{"compound": "solid Al(CNtBu)(tBu)3", "system": "molecular crystal, space group P21/c, 8 formula units per primitive cell", "method": "PBE0-D4//rev-vdW-DF2", "remark": "the same calculation in rev-vdW-DF2 missed its lab check on differences between like compounds", "static sublimation energy without vibrational contributions [kJ/mol]": 96.8, "subl. enthalpy (298 K, ΔE_static − 2RT approximation) [kJ/mol]": 91.8, "change in D4 dispersion energy on sublimation (static, gas minus crystal) [kJ/mol]": 100.3}
{"compound": "Mg solute at the Σ7(0001) twist GB in hcp Ru", "system": "solute concentration per unit boundary area: 0.75 nm⁻²", "method": "DFT-r2SCAN", "remark": "this method missed its lab check", "min. E_seg, E(most stable segregation site) − E(most stable site in bulk Ru) [eV]": -0.76}
{"compound": "rhombohedral Ga1 In1 O4 Zn1", "space_group": "R3m, #160", "system": "point defect Y(Zn), ordered model, q = +1, n_def = 1×10²⁰ cm⁻³, without phonon-carrier scattering", "method": "r2SCAN + T-matrix and Boltzmann transport", "remark": "this method missed its lab check on dopants that give free carriers; the defect's scattering is probably a little low; the real, disordered material conducts heat much less well", "average phonon-defect relaxation rate 1/τ at 0.5 THz, force-constant change only [ns⁻¹]": 0.059, "average phonon-defect relaxation rate 1/τ at 1 THz, force-constant change only [ns⁻¹]": 0.94, "average phonon-defect relaxation rate 1/τ at 1.5 THz, force-constant change only [ns⁻¹]": 8.0}
{"compound": "2H-WSe₂", "space_group": "P6₃/mmc, #194", "system": "nearest-neighbor O(Se)–O(Se) pair, 2H polytype, at the measured lattice, charge 0, D3h symmetry, local vibrational mode: the 3rd highest of 4, shared by the defect's O and O, 2-fold degenerate", "method": "DFT-r2SCAN", "harmonic frequency [cm^-1]": 482, "harmonic mode frequency ω (¹⁸O/¹⁸O defect instead of ¹⁶O/¹⁶O) [cm^-1]": 456}
{"compound": "initially bare α-Al₂O₃(11̄02) with 6.6 × 10¹⁴ O atoms/cm² each replaced by 2 Br", "system": "1.22 nm² surface cell", "method": "RPBE//r2SCAN+rVV10", "remark": "a rebuilt layer, which a real surface needn't reach", "vacuum potential energy step change from the unmodified surface, relative to the deep-slab potential [eV]": 1.75}
{"compound": "HfB2", "space_group": "P6/mmm", "system": "dissolved Zn, rich limits set by the pure elements or spontaneous vacancies, ignoring other compounds", "method": "DFT-r2SCAN", "remark": "this method missed its lab check; may not be converged with the cell's size; this route is in doubt", "Hf-rich equilibrium activation enthalpy of diffusion via V_Hf, with its most stable site as the zero of energy [eV]": 12.91, "equilibrium activation energy Q for diffusion via Hf vacancies in the B-rich limit, measured from its lowest-energy site [eV]": 6.51}
{"compound": "cubic W", "space_group": "Im3̄m, #229", "system": "freestanding 1.12-nm-thick (110)-oriented thin film, 5-atomic-layer slab, ordered N adsorption on the top side at a coverage of 7 × 10¹⁴ atoms/cm²", "method": "DFT-r2SCAN", "remark": "not checked against measurements", "adsorption energy per N atom relative to ½ N₂ (negative = bound, no ZPE) [eV]": -1.77}
{"compound": "free-standing (110) slab of tetragonal (P42/nmc) ZrO₂ with 8 cation layers", "system": "2 adsorbed H₂O per face per 26 Å² surface unit cell, indices based on a 3.6 × 3.6 × 5.2 Å unit cell", "method": "r2SCAN+rVV10", "remark": "this method missed its lab check; the bare film is only metastable", "reaction energy per H₂O taken up by the bare film (negative if exothermic) [eV]": -1.872}
{"compound": "monoclinic As2 Se3", "space_group": "C2/m, #12", "system": "point defect Nb(As), 4i Wyckoff site, 6 Se neighbours, mean distance 2.68 Å", "method": "DD-RSH-CAM", "remark": "a charge may not be stable; this method missed its lab check on levels", "zero-phonon line (ZPL) for hole capture at q = +1 [eV]": 0.52, "reorganisation energy λ for hole capture by a centre of charge +1 [eV]": 0.23, "average phonon energy ⟨ħω⟩ for hole trapping at a defect of charge +1 [meV]": 18, "lower bound on the electron–phonon coupling strength (Huang–Rhys S) for hole capture at defect charge +1": 13.1, "classical barrier for nonradiative hole capture in charge state +1 [eV]": 0.09, "vertical emission energy for radiative hole capture by the +1 state [eV]": 0.28}
{"compound": "InP(110) + 2.0 O/nm² (adsorbed on the bare surface)", "system": "removal of one surface atom as In(g), 1.47 nm² surface cell", "method": "rev-vdW-DF2//r2SCAN+rVV10", "remark": "not checked against measurements; a rebuilt layer, which a real surface needn't reach; an upper bound", "E_rem, lowest value among the sites found, any ligands sourced from the surface [eV]": 4.69}
{"compound": "Cl on O's site in amorphous In-Ga-Zn oxide (In:Ga:Zn = 3:2:1)", "system": "mean over sites", "method": "HSE06 + transition-state theory with r2SCAN prefactors", "remark": "a learned potential made the glass; not checked against measurements; a lower hop is often missed; one hop doesn't show how mobile it is", "log10 of the lowest-barrier hop rate per second, charge +1, Cl moving to another site, at 100 °C": -10.7, "log10 of the lowest-barrier hop rate per second, charge +1, Cl moving to another site, at 250 °C": -3.8, "log10 of the lowest-barrier hop rate per second, charge +1, Cl moving to another site, at 400 °C": 0.0}
{"compound": "amorphous indium-gallium oxide (2:1 In:Ga)", "system": "O atom (bonded to 3 In and 1 Ga; to 2 In and 1 Ga without the defect; 3.01 Å from the defect) at interstitial H (charge +1; as a hydroxyl; nearest metals Ga at 2.5 Å, In at 2.7 Å, In at 2.8 Å, Ga at 3.1 Å and In at 3.1 Å)", "method": "DFT-r2SCAN", "remark": "not checked against measurements; a learned potential made the glass; includes a lasting rearrangement of the glass; without the cell's charged background, about 0.2 eV higher per unit of positive charge; with the core hole its sign may differ", "initial-state chemical shift of the O 1s binding energy from its mean in the defect-free film [eV]": 0.20, "initial-state O 1s core-level binding energy shift relative to the same atom in the defect-free structure [eV]": 0.16}
{"compound": "amorphous phase of Hf₂Si₂O₅N₂", "system": "reaction Si-O + HBr → Si-Br + H-O of one molecule with one Si-O bond, in the product structure for one 1.64 Å bond of the attacked SiO4 unit, selected for low transition-state energy, the leaving O bridging 2 Si at an angle of 135°", "method": "r2SCAN+rVV10", "remark": "a learned potential made the glass; other bonds change too; the molecule splits at another bond first", "partial charge of the attacked silicon from Bader analysis [e]": 3.12, "partial charge (Bader) on the leaving O [e]": -1.48, "Bader effective charge of the Br atom originating from the molecule [e]": -0.69, "QTAIM charge of the transferred H atom [e]": 0.64}
{"compound": "amorphous phase of In-Ga-Zn-O with 3:1:2 cation stoichiometry", "system": "O atom (of a hydroxyl; neighbours In at 2.21 Å (which has 5 O), In at 2.26 Å (6 O), In at 2.37 Å (6 O); H at 0.966 Å; 0.97 Å from the defect) at interstitial H (charge +1; as a hydroxyl; nearest metals Ga at 2.7 Å, In at 2.8 Å, In at 2.8 Å, In at 2.8 Å and Zn at 2.9 Å), broadening of 1 eV, energy axis shifted so the ZnO peak matches experiment", "method": "r2SCAN with half a core hole", "remark": "not checked against measurements; a learned potential made the glass; includes a lasting rearrangement of the glass", "O K-edge XAS peak cross-section (1st of 3 peaks) [Mb]": 1.12, "σ_abs at O K-edge peak 2 of 3 [Mb]": 0.88, "peak absorption cross section σ_peak at the oxygen K edge (3rd peak out of 3) [Mb]": 0.70}
{"compound": "CoSi2", "space_group": "Fm-3m", "system": "Y on Si's site, rich limits set by the pure elements or spontaneous vacancies, ignoring other compounds", "method": "RPBE on r2SCAN geometries", "remark": "not checked against measurements", "Y impurity formation energy in the Co-rich limit, referenced to bulk Y [eV]": 1.25, "Y impurity formation energy in the Si-rich limit, referenced to bulk Y [eV]": 1.87}
{"compound": "4H-SiC", "space_group": "P63mc", "system": "Al on Si's site next to B on C's site, 4H polytype, charge -1, spin 1/2, on the hexagonal site of Si and the quasi-cubic site of C, about Cs symmetry, nucleus: C with 4 Si at 1.87 to 1.91 Å, 2.98 Å from the atom with the most spin, mean of 2 alike", "method": "DD-PBE0 on HSE06 geometries", "isotropic HFCC for ¹³C [MHz]": 15.5, "anisotropic ¹³C HFC A_aniso (A∥ = A_iso + 2A_aniso) [MHz]": 5.65, "atomic spin population (Voronoi partitioning) [electrons]": 0.052}
{"compound": "α-cristobalite SiO2(101) with 4.9 single silanols per nm²", "system": "loss peak (mostly the O-H stretch of weakly hydrogen-bonded OH bonded to Si; the lower in wavenumber of 2 such) in the infrared difference spectrum (after less before, reacting groups only, field normal to the surface, 20 cm-1 line width) of the step O-H* + RuCpEt(CO)2 → O-Ru(C5H5)(CO)2* + C2H6, 1.6 nm² cell", "method": "r2SCAN+rVV10", "remark": "such values missed their lab check in r2SCAN+rVV10; the product may have lower forms", "harmonic vibrational frequency [cm^-1]": 3696}
{"compound": "amorphous In-Ga-Zn oxide (In:Ga:Zn = 1:4:1)", "system": "O atom (neighbours Zn at 1.93 Å (which has 5 O), Zn at 1.95 Å (4 O), Ga at 2.05 Å (5 O), In at 2.47 Å (4 O); 3.47 Å from the defect) at an O vacancy (charge 0; the missing O was bonded to 1 In, 1 Ga and 1 Zn; nearest metals Ga at 1.5 Å, In at 1.8 Å, Zn at 2.5 Å, Ga at 3.3 Å and Ga at 3.5 Å)", "method": "HSE06 on r2SCAN geometries", "remark": "such values missed their lab check; a learned potential made the glass", "nuclear quadrupole coupling constant C_Q of ¹⁷O [MHz]": -2.57, "quadrupolar asymmetry": 0.84}
{"compound": "polar orthorhombic (Pca21) Hf₀.₅Zr₀.₅O₂ with Ca on 6.25% of the cation sites and Ta on 12.5% of the cation sites", "system": "zero stress, one Hf₁₃Zr₁₃Ta₄Ca₂O₆₄ special quasirandom structure (SQS)", "method": "DFT-PBEsol", "remark": "not checked against measurements", "calculated Eg (counting any defect levels) [eV]": 3.5}
{"compound": "IrSi", "space_group": "Pnma", "system": "MnP-type structure, axes b < a < c, in tension along [001], other stresses relaxed", "method": "RPBE", "remark": "not checked against measurements", "engineering tensile strain at peak stress [%]": 16.2}
{"compound": "cubic Y₂O₃", "space_group": "Ia3̄, #206", "system": "nearest-neighbor N(O)–N(O) pair, charge +2, C2 symmetry, local vibrational mode: the only one, mainly a stretch of N-N", "method": "PBEsol at r2SCAN's lattice", "remark": "its lab check passed, but had no case like this", "harmonic frequency [cm^-1]": 1429}
{"compound": "gas-phase dissociation La(OMe)3 → La(OMe)2 + OCH3", "method": "CCSD(T)//ωB97X-D3(BJ)", "remark": "not checked against measurements", "0 K bond dissociation energy [eV]": 4.65}
{"compound": "nitrogen vacancy with an added hydrogen atom near the interface of Si₃N₄ deposited on the polar faces of GaN", "system": "GaN(0001)/a-Si₃N₄, Ga face, interface 1, distance 1.2 Å into a-Si₃N₄", "method": "DFT-r2SCAN", "remark": "one site in one model; the passivant doesn't stay bonded at the defect; this method missed its lab check", "equilibrium N-H bond length, charge state +2 [Å]": 1.048, "harmonic N-H stretch wavenumber, charge state +2 [cm^-1]": 2932, "anharmonically corrected N-H stretching frequency, q = +2 [cm^-1]": 2615, "harmonic N–deuterium stretch wavenumber, q = +2 [cm^-1]": 2142, "anharmonic N-D stretch wavenumber at charge state +2 [cm^-1]": 1977}
{"compound": "first transition state in the aqueous oxidation of the Si-H bond of SiF3-H by H2O2 with HCl", "system": "3 further explicit waters, etchant at 1 mol/L, its parts already together, multistep oxidation; at this point: Si-O forms and H transfer", "method": "ωB97M-V/SMD//B3LYP-D4", "Wiberg bond index (WBI) for the Si-H bond to the departing group": 0.84, "partial charge on the central Si from IAO population analysis [e]": 1.79, "IAO atomic charge on the departing H atom [e]": -0.21, "Wiberg bond index of the forming Si–O bond": 0.33}